DFT results

- single Mo atom adsorbed on Cu(111) with 1/4 of the top-layer Cu atoms replaced by Mo: transition-state theory on PBEsol (remark: not checked against measurements; a lower route may have been missed; functionals disagree on its spin; the added element's arrangement is assumed) single-path hopping rate in the most favourable direction at 25 °C 2.9 s⁻¹, single-path hopping rate in the most favourable direction at 100 °C 820 s⁻¹, single-path hopping rate in the most favourable direction at 250 °C 520000 s⁻¹, single-path hopping rate in the most favourable direction at 400 °C 1.9e+07 s⁻¹
- a single Al adatom on Rh(111) under 1.5% of biaxial compression: transition-state theory on r2SCAN+rVV10 with PBEsol's prefactor (remark: not checked against measurements; the slab's magnetism may be an artefact) single-path hopping rate in the most favourable direction at 25 °C 2.1e+09 s⁻¹, single-path hopping rate in the most favourable direction at 100 °C 9.6e+09 s⁻¹, single-path hopping rate in the most favourable direction at 250 °C 5.4e+10 s⁻¹, single-path hopping rate in the most favourable direction at 400 °C 1.4e+11 s⁻¹